r2SCAN+rVV10 predicts that KLiBr2 (space group Cmcm) has an electron DOS effective mass of 0.38 m_0, an effective density of states at the conduction band edge at 300 K of 5.9e+18 per cm³, an energy distance from the lowest conduction band to the next of 1.50 eV, a mh* of 1.4 m_0, a hole DOS mass mdh of 3.5 m_0 and a Nv at 300 K of 1.6e+20 per cm³. r2SCAN+U gives the barium manganese tin oxide Ba3MnSn2O9 (space group #164) an electron DOS effective mass of 0.61 m_0, an effective density of states at the conduction band edge at 300 K of 1.2e+19 per cm³, an energy separation to the next conduction band of the same spin of 0.52 eV, a mh* of 2.2 m_0, a hole DOS mass mdh of 6.2 m_0 and a Nv at 300 K of 3.9e+20 per cm³. r2SCAN predicts that CaCuF5 (space group P21/c) has an electron DOS effective mass of 12 m_0, an effective density of states at the conduction band edge at 300 K of 9.9e+20 per cm³, an energy separation to the next conduction band of the same spin of 0.00 eV, a mh* of 13 m_0, a hole DOS mass mdh of 13 m_0 and a Nv at 300 K of 1.2e+21 per cm³. r2SCAN predicts that RbC2N7O6 (space group #2) has an electron DOS effective mass of 10 m_0, an effective density of states at the conduction band edge at 300 K of 8.2e+20 per cm³, an energy distance from the lowest conduction band to the next of 0.02 eV, a mh* of 15 m_0, a hole DOS mass mdh of 13 m_0 and a Nv at 300 K of 1.2e+21 per cm³. r2SCAN gives Gd3YV4O16 (space group C222) an electron DOS effective mass of 0.92 m_0, an effective density of states at the conduction band edge at 300 K of 2.2e+19 per cm³, an energy separation to the next conduction band of the same spin of 0.35 eV, an energy distance to the bottom of the conduction band of opposite spin of 0.03 eV, a mh* of 5.0 m_0 and a hole DOS mass mdh of 6.6 m_0. r2SCAN predicts that ScOF (space group #62) has an electron DOS effective mass of 4.4 m_0, an effective density of states at the conduction band edge at 300 K of 2.3e+20 per cm³, an energy distance from the lowest conduction band to the next of 0.22 eV, a mh* of 4.0 m_0, a hole DOS mass mdh of 3.6 m_0 and a Nv at 300 K of 1.7e+20 per cm³. r2SCAN+rVV10 gives Cs2SeI4 (space group I4/mmm) an electron DOS effective mass of 2.9 m_0, an effective density of states at the conduction band edge at 300 K of 1.3e+20 per cm³, an energy distance from the lowest conduction band to the next of 0.82 eV, a mh* of 6.8 m_0, a hole DOS mass mdh of 9.8 m_0 and a Nv at 300 K of 7.7e+20 per cm³. r2SCAN gives the cesium sodium rhodium fluoride Cs2NaRh3F12 (space group #166) an electron DOS effective mass of 13 m_0, an effective density of states at the conduction band edge at 300 K of 1.2e+21 per cm³, an energy distance from the lowest conduction band to the next of 0.00 eV, a mh* of 8.8 m_0, a hole DOS mass mdh of 23 m_0 and a Nv at 300 K of 2.8e+21 per cm³. r2SCAN predicts that LiEu4(CN2)3I3 (space group P63/mmc) has an electron DOS effective mass of 1.2 m_0, an effective density of states at the conduction band edge at 300 K of 3.2e+19 per cm³, an energy separation to the next conduction band of the same spin of 0.36 eV, an energy distance to the bottom of the conduction band of opposite spin of 0.61 eV, a mh* of 43 m_0 and a hole DOS mass mdh of 15 m_0. r2SCAN gives the radium zinc americium oxide RaZnAm2O5 (space group #140) an electron DOS effective mass of 1.9 m_0, an effective density of states at the conduction band edge at 300 K of 6.8e+19 per cm³, an energy separation to the next conduction band of the same spin of 0.02 eV, an energy distance to the bottom of the conduction band of opposite spin of 2.26 eV, a mh* of 2.3 m_0 and a hole DOS mass mdh of 2.2 m_0. r2SCAN predicts that the copper palladium fluoride Cu2PdF8 (space group #14) has an electron DOS effective mass of 15 m_0, an effective density of states at the conduction band edge at 300 K of 1.5e+21 per cm³, an energy separation to the next conduction band of the same spin of 0.00 eV, a mh* of 49 m_0, a hole DOS mass mdh of 27 m_0 and a Nv at 300 K of 3.5e+21 per cm³. r2SCAN+U gives Bi2MnF12 (space group P1) an electron DOS effective mass of 3.8 m_0, an effective density of states at the conduction band edge at 300 K of 1.9e+20 per cm³, an energy separation to the next conduction band of the same spin of 1.14 eV, an energy distance to the bottom of the conduction band of opposite spin of 0.23 eV, a mh* of 15 m_0 and a hole DOS mass mdh of 13 m_0. r2SCAN+rVV10 gives HgBrCl (space group #11) an electron DOS effective mass of 0.43 m_0, an effective density of states at the conduction band edge at 300 K of 7.2e+18 per cm³, an energy distance from the lowest conduction band to the next of 0.52 eV, a mh* of 1.9 m_0, a hole DOS mass mdh of 2.1 m_0 and a Nv at 300 K of 7.6e+19 per cm³. r2SCAN gives Ba3InB9O18 (space group #176) an electron DOS effective mass of 0.65 m_0, an effective density of states at the conduction band edge at 300 K of 1.3e+19 per cm³, an energy distance from the lowest conduction band to the next of 0.34 eV, a mh* of 4.5 m_0, a hole DOS mass mdh of 9.0 m_0 and a Nv at 300 K of 6.8e+20 per cm³. r2SCAN+rVV10 gives C22H32NiO4P2S4 (space group #2) an electron DOS effective mass of 14 m_0, an effective density of states at the conduction band edge at 300 K of 1.3e+21 per cm³, an energy distance from the lowest conduction band to the next of 1.09 eV, a hole DOS mass mdh of 24 m_0, a Nv at 300 K of 2.9e+21 per cm³ and an energy spacing of the two uppermost valence bands of 0.03 eV. r2SCAN predicts that Ba3YRu2O9 (space group P63/mmc) has an electron DOS effective mass of 14 m_0, an effective density of states at the conduction band edge at 300 K of 1.4e+21 per cm³, an energy separation to the next conduction band of the same spin of 0.00 eV, a mh* of 4.5 m_0, a hole DOS mass mdh of 6.1 m_0 and a Nv at 300 K of 3.8e+20 per cm³. r2SCAN predicts that the cesium potassium sodium fluoride CsKNaF3 (space group #11) has an electron DOS effective mass of 0.51 m_0, an effective density of states at the conduction band edge at 300 K of 9.2e+18 per cm³, an energy distance from the lowest conduction band to the next of 0.89 eV, a mh* of 5.5 m_0, a hole DOS mass mdh of 6.2 m_0 and a Nv at 300 K of 3.9e+20 per cm³. r2SCAN+rVV10 gives the rubidium praseodymium actinium selenide Rb3PrAc2Se6 (space group #12) an electron DOS effective mass of 1.1 m_0, an effective density of states at the conduction band edge at 300 K of 2.9e+19 per cm³, an energy distance from the lowest conduction band to the next of 0.34 eV, a mh* of 1.3 m_0, a hole DOS mass mdh of 1.9 m_0 and a Nv at 300 K of 6.6e+19 per cm³. r2SCAN gives the potassium sodium plutonium oxide K3NaPu2O6 (space group #15) an electron DOS effective mass of 10 m_0, an effective density of states at the conduction band edge at 300 K of 8.4e+20 per cm³, an energy separation to the next conduction band of the same spin of 0.00 eV, an energy distance to the bottom of the conduction band of opposite spin of 1.21 eV, a mh* of 4.3 m_0 and a hole DOS mass mdh of 5.8 m_0. r2SCAN gives Ba2NF (space group #166) an electron DOS effective mass of 1.3 m_0, an effective density of states at the conduction band edge at 300 K of 3.7e+19 per cm³, an energy distance from the lowest conduction band to the next of 2.58 eV, a mh* of 4.5 m_0, a hole DOS mass mdh of 13 m_0 and a Nv at 300 K of 1.1e+21 per cm³. r2SCAN+U gives the cesium manganese molybdenum oxide CsMnMo2O8 (space group #12) an electron DOS effective mass of 15 m_0, an effective density of states at the conduction band edge at 300 K of 1.4e+21 per cm³, an energy separation to the next conduction band of the same spin of 1.43 eV, a mh* of 24 m_0, a hole DOS mass mdh of 11 m_0 and a Nv at 300 K of 9.3e+20 per cm³. r2SCAN+rVV10 predicts that H5BNCl (space group Cmc21) has an electron DOS effective mass of 2.6 m_0, an effective density of states at the conduction band edge at 300 K of 1.1e+20 per cm³, an energy distance from the lowest conduction band to the next of 0.00 eV, a mh* of 2.0 m_0, a hole DOS mass mdh of 4.3 m_0 and a Nv at 300 K of 2.2e+20 per cm³. r2SCAN predicts that TlAu(IO3)4 (space group #5) has an electron DOS effective mass of 7.6 m_0, an effective density of states at the conduction band edge at 300 K of 5.2e+20 per cm³, an energy distance from the lowest conduction band to the next of 1.10 eV, a mh* of 2.0 m_0, a hole DOS mass mdh of 2.8 m_0 and a Nv at 300 K of 1.2e+20 per cm³. r2SCAN predicts that K2NpSbO6 (space group #225) has an electron DOS effective mass of 2.2 m_0, an effective density of states at the conduction band edge at 300 K of 8.3e+19 per cm³, an energy separation to the next conduction band of the same spin of 0.55 eV, an energy distance to the bottom of the conduction band of opposite spin of 1.06 eV, a mh* of 2.6 m_0 and a hole DOS mass mdh of 1.6 m_0.